Calculated properties

the reaction CN* → C* + N* on Ru(10-15) was studied in r2SCAN+rVV10//rev-vdW-DF2 (remark: not checked against measurements), where its energy of reaction with all species adsorbed separately equals -0.12 eV.
Within rev-vdW-DF2//r2SCAN+rVV10, the etch step (*O)2Si(CH3)2 + H2O(g) → (*O)Si(CH3)2(OH) + *OH (H2O breaking the Si-O back bond) on a-SiO₂ surface at a coverage of 4.1 Si-CH₃ nm⁻² (at the Si atom initially bonded to two O (1.64, 1.65 Å) and two C (1.84, 1.85 Å), 1.64 Å bond cleaved, 1.45 nm² surface cell) (remark: not checked against measurements; one patch of a glass that a learned potential made; one site of one small amorphous model) is found to have a ΔE_ads prior to reaction (< 0 when bound) of -0.40 eV and a product energy relative to the separated reactants at the best site found of -0.86 eV.
One He atom in non-crystalline HfAl₂O₅ (at the bottleneck of one simulation cell, within a ring of 2 Al, 2 Hf and 4 O, centered 1.59 Å from the nearest atom of the unperturbed glass, shortest contact He···O 1.99 Å) was studied in rev-vdW-DF2 on r2SCAN+rVV10 geometries (remark: not checked against measurements; a learned potential made the glass), where its Ea for permeation (highest transition state on the easiest route through the glass vs. the free gas) equals 1.69 eV and its diffusion barrier (highest point on the lowest-barrier path through the glass, relative to the lowest-energy site) equals 1.35 eV.
SiH2(NMe2)2 adsorbed on bare Rh(111) (molecular adsorbate, areal density 1.01 nm⁻²) was studied in r2SCAN+rVV10 (remark: at best metastable, as a reacted form is lower in r2SCAN+rVV10), where its distortion energy of the surface on adsorption equals 0.02 eV, its deformation energy of the adsorbate equals 0.15 eV, its adsorbate-surface interaction energy E_int at the adsorbed geometry equals -1.43 eV and its nonlocal dispersion contribution to the adsorption energy equals -0.67 eV.
a freestanding ZrO₂ membrane with (001) faces and 6 cation layers, derived from the polar oIII polymorph (Pca2_1) (polar axis c, in-plane lattice relaxed, with areas as cut, with 1 × (OH⁻ added on the positive face and H⁺ added on the negative face) per 27 Å² cell) was studied in r2SCAN on r2SCAN+rVV10 geometries (remark: not checked against measurements; sensitive to the arrangement of H), where its vacuum level of the positively polarized surface relative to the negatively polarized surface equals 0.00 eV.
Within RPBE//r2SCAN+rVV10, the etch step (*Ge)GeF3 + HCl(g) → *GeH + GeClF3(g) (HCl breaking the last Ge-Ge back bond; once the site has reacted with 2 HF) on H/Ge(100)-(2×1) with H-Ge-Ge-H dimers (in-plane cell area of 1.28 nm²) (remark: not checked against measurements; may include the relief of strain in an etched pit; other bonds change too) is found to have a ΔE_rxn with reactants and products at infinite separation of 0.73 eV and a reaction energy before product desorption (relative to isolated reactants) of 1.02 eV.
orthorhombic TaPd₂ (Immm) (r²SCAN geometry, a < b < c setting) was studied in HSE06 + Boltzmann transport with a constant mean free path (remark: not checked against measurements), where its relative resistivity change in a transverse magnetic field (orbital effect, averaged over three axes, B times mean free path of 100 T nm) equals 0.42 %, its relative resistivity change in a transverse magnetic field (orbital effect, averaged over three axes, B times mean free path of 1000 T nm) equals 16 %, its longitudinal orbital magnetoresistance Δρ/ρ at Bℓ = 100 T nm, averaged over three axes equals 0.38 % and its longitudinal orbital magnetoresistance Δρ/ρ at Bℓ = 1000 T nm, averaged over three axes equals 12 %.
Within PBE0-D3(BJ), the gas-phase reaction InH2(iBu) → InH2 + iBu (remark: not checked against measurements) is found to have a BDE at 298 K of 244.3 kJ mol⁻¹ and a reaction entropy at a temperature of 298 K and a pressure of 1 bar of 173 J/(mol K).
An O atom (bonded to 3 In and 1 Zn at 2.12 to 2.23 Å) in amorphous In-Ga-Zn oxide (In:Ga:Zn = 3:1:1) (defect-free, quenched sample 1) was studied in HSE06 on r2SCAN geometries (remark: such values missed their lab check; a learned potential made the glass), where its nuclear quadrupole coupling constant C_Q of ¹⁷O equals -2.20 MHz.
the reaction CH3NH* → CH2NH* + H* on Co(0001) was studied in rev-vdW-DF2 (remark: not checked against measurements), where its energy of reaction with all species adsorbed separately equals -0.15 eV.
Within PBE0-D3(BJ), the gas-phase reaction Ir(EtCp)(C2H4)2 → Ir(C2H4)2 + EtCp is found to have a d_min(Ir-C) to the leaving ligand in the reactant of 2.178 Å, a r_max(Ir–C), leaving ligand, reactant of 2.281 Å, a total Mayer-Wiberg bond order to the leaving ligand of 1.27, a total Bader charge of the departing ligand in the reactant complex of -0.19 e and a ΔE_elec for dissociation into unrelaxed fragments of 530 kJ mol⁻¹.
AlMe3 adsorbed on bare GaAs(110) (coverage 0.74 per nm², intact) was studied in r2SCAN+rVV10, where its distortion energy of the surface on adsorption equals 0.58 eV, its deformation energy of the adsorbate equals 2.40 eV, its adsorbate-surface interaction energy E_int at the adsorbed geometry equals -4.21 eV and its nonlocal dispersion contribution to the adsorption energy equals -0.36 eV.
a free pair of neutral helium and argon atoms (lowest-energy state found, zero impact parameter, as a function of c.m. collision energy) was studied in scalar-relativistic PBE0 (remark: the same calculation in r2SCAN missed its lab check on noble gases' repulsion below 80 eV), where its minimum internuclear distance at a collision energy of 1 eV equals 1.869 Å, its minimum internuclear distance at a collision energy of 3 eV equals 1.571 Å, its minimum internuclear distance at a collision energy of 10 eV equals 1.218 Å, its minimum internuclear distance at a collision energy of 30 eV equals 0.857 Å, its minimum internuclear distance at a collision energy of 100 eV equals 0.547 Å and its minimum internuclear distance at a collision energy of 300 eV equals 0.3587 Å.
Within r2SCAN+rVV10, single Pt atom on freestanding h-BN monolayer with a 21.8° tilt grain boundary of pentagon-heptagon (5-7) pairs containing N-N bonds (remark: this method missed its lab check) is found to have an adsorption energy at the most stable site, relative to the isolated atom (positive = bound) of 2.17 eV, a relative energy of the permeation transition state (reference: isolated atom) of 0.02 eV, an energy change on moving one Pt atom from the bulk to its most stable site of 3.94 eV, an ETS for penetration vs. bulk Pt of 6.13 eV, an energy of the most strongly bound site measured from the adatom state on the pristine sheet of -0.47 eV and a transition-state energy for passing through the sheet, relative to an adatom on the pristine sheet of 1.73 eV.
Sc at a substitutional site (Sc_Si) in diamond cubic Si (Fd3̄m) (lowest-energy configuration for each charge state) was studied in DFT-HSE06, where its P_min (q = 0), lowest principal value of the elastic dipole tensor Pij (P > 0 for expansion) equals 6.8 eV, its second-largest principal component of the elastic dipole tensor for charge state 0 (positive if the defect expands the lattice) equals 8.3 eV and its highest principal component of the elastic dipole tensor, P_max (charge state 0, positive for expansion of the host) equals 8.3 eV.
antipolar Pbca Hf₀.₅Zr₀.₅O₂ co-doped with 6.25% Al and 6.25% Sc on the cation sublattice and charge-compensated by 3.12% vacancies on the O sublattice (unstressed, disorder represented by a single Hf₁₄Zr₁₄Al₂Sc₂O₆₂ quasirandom cell) was studied in DFT (LDA) (remark: not checked against measurements; a more distorted form of the stress-free polar phase is lower), where its energy relative to the polar orthorhombic Pca2_1 phase equals -13.8 meV per formula unit.